First-principles data

Within AM05, Mg2Cd3InCu2 in C222 is found to have a density of states within about 0.2 eV of the Fermi level of 0.316 states/eV per atom.
Au$_{2}$AgPd$_{2}$Zn$_{2}$ in C2/m, #12 (using the Au$_{2}$AgCu$_{2}$Zn$_{2}$ cell parameters) was studied in DFT (r2SCAN), where its density of states within about 0.2 eV of the Fermi level equals 0.308 states/eV per atom.
AgCu3Ga3 in I4mm was studied in DFT (PBEsol), where its density of states within about 0.2 eV of the Fermi level equals 0.277 states/eV per atom.
Within DFT (PBEsol), CuSbAs2 in I-42d (+3% biaxial strain in the (001) plane, other dimensions held) is found to have a density of states within about 0.2 eV of the Fermi level of 0.184 states/eV per atom, an energy relative to the unstrained cell of 18.32 meV/atom and a mean in-plane stress, positive in tension of 3.879 GPa.
Ca2Ag in I4/mcm was studied in DFT (PBEsol), where its density of states within about 0.2 eV of the Fermi level equals 0.770 states/eV per atom.
BaWPO6 in P312 was studied in DFT (r2SCAN), where its density of states within about 0.2 eV of the Fermi level equals 0.328 states/eV per atom, its shear modulus (Hill average) equals 48.63 GPa, its Young's modulus (Hill average) equals 128.5 GPa, its elastic constant C11 equals 273.2 GPa, its elastic constant C12 equals 144.6 GPa and its elastic constant C13 equals 54.80 GPa.
CoAu$_{2}$CuSn$_{4}$ in P3m1, #156 was studied in hybrid DFT (HSE06), where its density of states within about 0.2 eV of the Fermi level equals 0.336 states/eV per atom.
Cs3In3As2 in R-3m (on the lattice of Cs3Li3As2) was studied in DFT (PBEsol), where its density of states within about 0.2 eV of the Fermi level equals 0.947 states/eV per atom.
HfNi$_{2}$Si$_{2}$ in I4/mmm, #139 was studied in DFT (LDA), where its density of states within about 0.2 eV of the Fermi level equals 0.520 states/eV per atom.
Within DFT (r2SCAN), CaIr$_{2}$In$_{2}$ in I4/mmm, #139 (initial structure: Fmmm) is found to have a density of states within about 0.2 eV of the Fermi level of 0.408 states/eV per atom.
Within AM05, TiIn$_{2}$AlO$_{6}$ in R3, #146 is found to have a density of states within about 0.2 eV of the Fermi level of 0.495 states/eV per atom, a spin polarisation near the Fermi level of 90.93 % and a largest spin moment on one atom of 0.672 μB.
Within SOGGA, MoCu5 in Cmmm (on the lattice of MoNi5) is found to have a density of states within about 0.2 eV of the Fermi level of 0.918 states/eV per atom.